Computed values

With GAM, we obtain for trigonal CSi$_{3}$ (space group P3m1) (at a pressure of 20 GPa) a near-Fermi-level density of states (DOS, window half-width ≈ 0.2 eV) of 0.266 states/eV per atom, a Fermi-surface average of v$_{F}$ of 9.627 10⁵ m/s, a directionally averaged bare plasma frequency of 8.679 eV, an intraband plasma energy for polarisation parallel to the basal plane of 9.073 eV, a Drude plasma energy ħω_p along the c axis of 7.833 eV and a direction-averaged ρλ of 7.479 10⁻¹⁶ Ω m².